Computed values

Formula, Case, Functional, Remark, Result
B on Si's site with added H near the interface of SiO2 on Si(001), 0.6 Å into the Si from interface 1, TASK, one site in one model; one charge is only metastable; the same calculation in HSE06 missed its lab check, defect level (+1/0) above EV of silicon -2.43 eV; defect level (0/-1) above EV of silicon 3.21 eV; defect level (0/-2) above EV of silicon 2.05 eV
an O vacancy near the interface of HfO2/SiO2 on Si(001) (model 2), "2.0 Å into the amorphous HfO2 from interface 3, the second interface of SiO2 with HfO2, at a site bonded to 3 Hf", r2SCAN, one site in one model; a metastable level in HSE06; a nearby site is lower; a lower state of another sort isn't counted; the same calculation in HSE06 missed its lab check, defect level (+1/0) above EV of silicon 0.46 eV
vacant Si site near the boundary between Si3N4 and a Si(111) substrate, "0.7 Å on the Si side of interface 1, site with 1 N and 3 Si bonded neighbours", HSE06, one site in one model; one charge is only metastable; a nearby site is lower; a lower state of another sort isn't counted; this method missed its lab check, "defect level (-1/-2) above EV of silicon 1.30 eV; separation of the Si conduction-band bottom from the -1/-2 charge-state transition level, E_CBM − ε -0.18 eV; (-1/-2) charge transition level above the a-Si3N4 VBM 2.79 eV; (-1/-2) charge transition level below the CBM of amorphous Si3N4 1.65 eV"
nitrogen vacancy near the Si2N2O/Si(001) interface, "3-coordinated site (all Si) in amorphous Si2N2O, 1.4 Å away from interface 1", HSE06, one site in one model; a metastable level; includes a wider rearrangement of the stack; this method missed its lab check, "defect level (0/-1) above EV of silicon 0.84 eV; separation of the Si conduction-band bottom from the 0/-1 charge-state transition level, E_CBM − ε 0.29 eV; (0/-1) charge transition level above the a-Si2N2O VBM 2.39 eV; (0/-1) charge transition level below the CBM of amorphous Si2N2O 2.62 eV"